Q: What does optPBE-vdW give for TiCu2Al (P63/mmc, #194) (remark: doubtful: it includes the strain energy of another functional's geometry)?
A: The formation energy per atom is -0.24 eV per atom.

Task: estimate the HSE06 result for Ra2CaSeO6 (Fm-3m, #225) (remark: doubtful: it includes the strain energy of another functional's geometry).
Answer: formation energy per atom -2.14 eV per atom

Q: What does r²SCAN give for ThPbI6 (P-31c)?
A: The formation energy per atom is -1.33 eV per atom.

Task: estimate the SevenNet-0 (machine-learned potential) result for Nb2V4MoMn (Cmmm).
Answer: formation energy per atom -0.08 eV per atom

Task: estimate the PBEsol result for LaAuAl5Ga (P4mm, #99).
Answer: formation energy per atom -0.44 eV per atom

Task: estimate the WC result for Y2Rh2In (Immm, #71) (remark: doubtful: it includes the strain energy of another functional's geometry).
Answer: formation energy per atom -0.78 eV per atom

Task: estimate the optB88-vdW result for Pd4Bi4Te3Se (R3, #146).
Answer: formation energy per atom -0.28 eV per atom

Task: estimate the HSE06 result for Ba4SO3 (P-43m, #215).
Answer: formation energy per atom -2.38 eV per atom

Q: What does PBEsol give for In3BP4 (Pmm2, #25)?
A: The formation energy per atom is -0.06 eV per atom.

Q: What does PBEsol give for Ti8Fe3CoIn4 (P1)?
A: The formation energy per atom is -0.29 eV per atom.

Q: What does HSE06 give for Hf2Ti3CN4 (I4mm, #107) (remark: doubtful: it includes the strain energy of another functional's geometry)?
A: The formation energy per atom is -1.64 eV per atom.

Q: What does PET-MAD-S 1.6+D3(BJ) (machine-learned potential) give for Li4CuNCl2 (Immm, #71)?
A: The formation energy per atom is -1.25 eV per atom.

Task: estimate the OFR2 result for Ba2TaN3 (C2/c, #15) (remark: doubtful: it includes the strain energy of another functional's geometry).
Answer: formation energy per atom -1.31 eV per atom

Q: What does r²SCAN give for Y2TiInN (P4/mmm)?
A: The formation energy per atom is -1.10 eV per atom.

Q: What does LDA give for SnBi4S7 (Cm, #8) (remark: doubtful: it includes the strain energy of another functional's geometry)?
A: The formation energy per atom is -0.46 eV per atom.

Q: What does SOGGA give for InAuNiSn (C2/m, #12) (remark: doubtful: it includes the strain energy of another functional's geometry)?
A: The formation energy per atom is -0.24 eV per atom.

Task: estimate the r2SCAN+D3(BJ) result for Hf2TiSe6 (C2/m).
Answer: formation energy per atom -1.47 eV per atom

Task: estimate the r²SCAN result for CuCrS2 (R3m, #160) (remark: doubtful: it includes the strain energy of another functional's geometry).
Answer: formation energy per atom -0.76 eV per atom

Task: estimate the LDA result for Ca4Rh2Zn3 (C2/m, #12) (remark: doubtful: it includes the strain energy of another functional's geometry).
Answer: formation energy per atom -0.35 eV per atom

Task: estimate the PET-OMAD-S (machine-learned potential) result for an isolated sheet of Hf4PtS10 (C2/m, #12) (layer number N = 1) (remark: doubtful: it includes the strain energy of another functional's geometry).
Answer: formation energy per atom -1.33 eV per atom

Task: estimate the vdW-DF3-opt1 result for La2Au2Al (P4/mbm, #127) (remark: doubtful: it includes the strain energy of another functional's geometry).
Answer: formation energy per atom -0.72 eV per atom

Q: What does PET-OMat-S (machine-learned potential) give for Hf3TaMn4 (P4/mmm, #123)?
A: The formation energy per atom is -0.20 eV per atom.

Task: estimate the PBEsol result for BaYPt2P2 (P-3m1, #164).
Answer: formation energy per atom -1.26 eV per atom

Q: What does PET-OMat-S (machine-learned potential) give for Pb6Se5Te (C2/m, #12)?
A: The formation energy per atom is -0.54 eV per atom.